GGA-PBEsol predicts that YScAg4 [P4/mmm] has a ΔH_f of -0.33 eV atom⁻¹.

r²SCAN predicts that a Sc-on-Zr substitution (Sc_Zr) in ZrNi2Al5 [C2/m] (1 in 4) has a density of states within about 0.4 eV of the Fermi energy of 0.313 states/eV per atom.

MACE-MPA-0 (machine-learned potential) predicts that a Zn-on-Si substitution (Zn_Si) in Hf5Si3 [P63/mcm] (1 in 12) has a substitution energy E_sub of 1.65 eV.

SevenNet-l3i5+D3(BJ) (machine-learned potential) gives the neutral O vacancy (V_O) (next to 1 Si) in SnGeSi2O8 [P-4] (24-atom cell, from the pure elements) a formation energy E_f of 3.56 eV.

r²SCAN predicts that gallium tantalate [C2/m] has an electron band mass of 1.60 m_e.

r²SCAN predicts that Ga substituting for Si (site 2 of 3) in SiO2 [C2/m] (1 in 12) has a net magnetic moment of the simulation cell (spin only) of 1 μB and a largest local magnetic moment (spin contribution) of 0.195 μB.

HSE predicts that the (11-20) surface of PtNi3 [R-3m] (5.2 Å film) (remark: doubtful: it includes the strain energy of another functional's geometry) has a γ_surf of 1.80 J/m2.

PET-MAD-S 1.6 (machine-learned potential) gives Y4AlCl5 [C2/m] a VRH shear modulus G of 16.44 GPa, a VRH Young's modulus of 41.06 GPa, a Poisson's ratio (Voigt–Reuss–Hill average) of 0.248, a longitudinal wave velocity of the polycrystalline aggregate of 3.810 km s⁻¹, a polycrystalline shear wave velocity of 2.204 km s⁻¹ and a Debye temperature (elastic) of 241.4 K.

GGA-PBEsol predicts that a Zr2GaC(11-20) slab [R3m] (4.9 Å film) has a vacuum work function of 3.41 eV.

SCAN+rVV10 gives a MgNiP(100) slab [P4/nmm] (7.5 Å film) a density of states within about 0.2 eV of the Fermi energy of 0.538 states/eV per atom.

HSEsol gives Pt4S4Se3Te [Pm] a density of states within about 0.4 eV of the Fermi energy of 0.093 states/eV per atom.

r²SCAN gives ordered LaGa0.75Al0.25 [Pmm2] an atomic volume of 28.4 A^3/atom.

GGA-PBEsol gives Y2NbVO8 [I-4m2] a ΔH_f of -3.15 eV atom⁻¹.

PBEsol+SOC gives a TiTaO4(010) slab [P2/c] (5.6 Å film) a density of states within about 0.2 eV of the Fermi energy of 0.513 states/eV per atom, a largest local magnetic moment (spin contribution) of 0.769 μB and a max. abs. orbital moment on a single atom of 0.054 μB.

HSE12s+SOC gives a PtZnIn(110) slab [F-43m] (6.5 Å film) a vacuum work function of 4.22 eV.

DFT-LDA gives Ba substituting for Sr in SrRuIr2Ga4 [R-3m] (1 in 4) a density of states within about 0.4 eV of the Fermi energy of 0.437 states/eV per atom.

r2SCAN+rVV10 gives a BaSrCrO4(010) slab [P21/m] (11.5 Å film) a largest local magnetic moment (spin contribution) of 1.561 μB.

GGA-PBEsol predicts that a neutral N interstitial defect (N_i) in Pt2PdSi4 [R-3m] (28-atom cell) has a density of states within about 0.4 eV of the Fermi energy of 0.325 states/eV per atom.

GGA-PBEsol predicts that Ni3Ge [Pmmn] has a ΔH_f of -0.30 eV atom⁻¹. Experiment gives Ni3Ge (Pm-3m) a formation enthalpy of -117 kJ/mol.

r²SCAN gives a Bi-on-Si substitution (Bi_Si) (site 3 of 3) in β′-Mg9Si5 (1 in 10) a density of states within about 0.4 eV of the Fermi energy of 0.213 states/eV per atom.

GGA-PBEsol predicts that a (101)-oriented film of NbRh (about 11 Å thick, with Zr for the outermost Nb) has a density of states within about 0.2 eV of the Fermi energy of 0.855 states/eV per atom.

r2SCAN+D3(BJ) predicts that CaGeSeO6 [P312] has an electron band mass of 0.59 m_e.

GGA-PBEsol gives Pd8CuIn2 [C2/m] (remark: without LO-TO splitting) a highest Γ-point phonon frequency of 210 1/cm.

r²SCAN gives a Zr-on-Hf substitution (Zr_Hf) (site 3 of 3) in Hf5TaC4N2 [P-3m1] (1 in 15) a substitution energy E_sub of 0.04 eV.

HISS predicts that a CaAg2GeF8(010) slab [Cmmm] (7.6 Å film) has a computed energy band gap of 5.06 eV.

BEEF-vdW gives a neutral C interstitial defect (C_i) in Sr3Ca4Zn [P4/mmm] (32-atom cell) a density of states within about 0.4 eV of the Fermi energy of 1.122 states/eV per atom.

GGA-PBEsol gives neutral antisite Mg on the Pd sublattice (Mg_Pd) (next to 8 Mg and 6 Pd) in Mg3HfPd4 [P4/mmm] (32-atom cell) a density of states within about 0.4 eV of the Fermi energy of 0.473 states/eV per atom.

r²SCAN predicts that Rh4Ni2In2BC [I4/mmm] has a D_calc of 9.967 g/cm^3, a mean distance to the closest neighbouring atom of 2.144 Å, an a-axis length of 5.795 Å, a unit cell dimension c of 7.754 Å, an average nearest-neighbor distance around B (CN = 6) of 2.037 Å and an average nearest-neighbor distance around C (CN = 6) of 1.987 Å.

r²SCAN predicts that a Ca2ZnNAs(010) slab [P21/m] (5.7 Å film) has an ionization potential (IP) of 3.94 eV.

r²SCAN gives A15 Mo3Sn an atomic volume of 16.6 A^3/atom.

BLYP gives VRu3 [P63/mmc] (remark: doubtful: it includes the strain energy of another functional's geometry) a ΔH_f of -0.09 eV atom⁻¹.

N12-SX gives a (11-20)-oriented film of KZnP (about 8 Å thick) a computed energy band gap of 2.28 eV.